Calculated properties

| compound | symmetry | system | measured | functional | result |
|---|---|---|---|---|---|
| wolframite InTaO4 | - | - | - | r²SCAN+rVV10 | density ρ 8.31 g/cm^3; decomposition energy (negative if stable) -62 meV atom⁻¹; cohesive energy of the solid 6.41 eV per atom |
| DyMn6Ge6 | No. 191 | - | - | r²SCAN | density ρ 8.15 g/cm^3; decomposition energy (negative if stable) 30 meV atom⁻¹; Fermi-level density of states 0.25 per eV per atom |
| 1T-NbTe2 | - | - | NbTe2 (C2/m): density = 7.6 g/cm³ | vdW-DF3-opt2 | density ρ 7.33 g/cm^3; decomposition energy (negative if stable) 42 meV atom⁻¹; Fermi-level density of states 0.73 per eV per atom |
| Mn12Ge5 | I4/m | - | - | r²SCAN | density ρ 7.14 g/cm^3; decomposition energy (negative if stable) 71 meV atom⁻¹; cohesive energy of the solid 3.52 eV per atom; Fermi-level density of states 0.66 per eV per atom |
| ScTi16Fe15 | No. 225 | - | - | r²SCAN | density ρ 6.18 g/cm^3; decomposition energy (negative if stable) 55 meV atom⁻¹; cohesive energy of the solid 4.81 eV per atom; Fermi-level density of states 0.50 per eV per atom |
| NaPO3 | P-1 | - | NaPO3 (amorphous): density = 2.484 g/cm³ (293 K, glass) | r²SCAN | density ρ 2.68 g/cm^3; decomposition energy (negative if stable) 9 meV atom⁻¹; cohesive energy of the solid 4.99 eV per atom |
| CuPtPS2 | No. 36 | - | - | r²SCAN | density ρ 7.08 g/cm^3; decomposition energy (negative if stable) -45 meV atom⁻¹; cohesive energy of the solid 4.32 eV per atom |
| La2PdCu5 | No. 63 | - | - | r²SCAN | density ρ 7.90 g/cm^3; decomposition energy (negative if stable) 46 meV atom⁻¹; cohesive energy of the solid 4.20 eV per atom; Fermi-level density of states 0.52 per eV per atom |
| Bi15Sc16RuO48 | R3 | - | - | r²SCAN | density ρ 7.21 g/cm^3; decomposition energy (negative if stable) 63 meV atom⁻¹; cohesive energy of the solid 5.52 eV per atom |
| AgTaWO6 | No. 146 | - | - | r²SCAN+rVV10 | density ρ 8.24 g/cm^3; decomposition energy (negative if stable) 28 meV atom⁻¹; cohesive energy of the solid 6.39 eV per atom |
| CsCl-type YPd | - | - | - | r²SCAN | density ρ 7.58 g/cm^3; decomposition energy (negative if stable) 34 meV atom⁻¹; cohesive energy of the solid 5.00 eV per atom; Fermi-level density of states 0.56 per eV per atom |
| Pt2PdSi | Cmcm | - | - | r²SCAN | density ρ 14.74 g/cm^3; decomposition energy (negative if stable) 29 meV atom⁻¹; cohesive energy of the solid 5.61 eV per atom; Fermi-level density of states 0.41 per eV per atom |
| Bi2AsS2 | No. 2 | - | - | rev-vdW-DF2 | density ρ 6.57 g/cm^3; decomposition energy (negative if stable) 195 meV atom⁻¹ |
| KAu2Cd4 | No. 139 | - | - | r²SCAN | density ρ 9.49 g/cm^3; decomposition energy (negative if stable) 126 meV atom⁻¹; cohesive energy of the solid 1.85 eV per atom; Fermi-level density of states 0.36 per eV per atom |
| PtIn6Ga2O8 | No. 225 | - | - | r²SCAN | density ρ 7.58 g/cm^3; decomposition energy (negative if stable) -36 meV atom⁻¹; cohesive energy of the solid 4.52 eV per atom |
| Pd32Be | No. 221 | spin-restricted | - | r²SCAN | density ρ 11.63 g/cm^3; cohesive energy of the solid 4.10 eV per atom; Fermi-level density of states 2.082 per eV per atom |
| K16Na16SiO3(TeO3)15 | No. 143 | - | - | r²SCAN | density ρ 3.55 g/cm^3; decomposition energy (negative if stable) 59 meV atom⁻¹; cohesive energy of the solid 3.78 eV per atom |
| Ag2ZnGeTe4 | No. 82 | - | - | r²SCAN | density ρ 5.88 g/cm^3; decomposition energy (negative if stable) -11 meV atom⁻¹; cohesive energy of the solid 2.74 eV per atom |
| CsGaTe2 | No. 122 | - | - | r²SCAN+rVV10 | density ρ 4.92 g/cm^3; cohesive energy of the solid 3.04 eV per atom |
| ZrSnTe4 | Cmc21 | - | - | r²SCAN+rVV10 | density ρ 6.23 g/cm^3; decomposition energy (negative if stable) 5 meV atom⁻¹; cohesive energy of the solid 3.89 eV per atom |
| Hf4Co2In3Ga2 | No. 12 | - | - | r²SCAN | density ρ 10.73 g/cm^3; decomposition energy (negative if stable) 160 meV atom⁻¹; cohesive energy of the solid 4.61 eV per atom; Fermi-level density of states 0.34 per eV per atom |
| Mg16Sn15O45(NO3) | No. 146 | - | - | r²SCANh | density ρ 5.51 g/cm^3; decomposition energy (negative if stable) 64 meV atom⁻¹ |
| Ti3Ga2O | No. 213 | - | - | r²SCAN | density ρ 6.25 g/cm^3; cohesive energy of the solid 5.09 eV per atom; Fermi-level density of states 0.225 per eV per atom |
| NaSbF6 | No. 225 | - | - | r²SCAN+rVV10 | density ρ 3.05 g/cm^3; decomposition energy (negative if stable) 21 meV atom⁻¹; cohesive energy of the solid 3.89 eV per atom |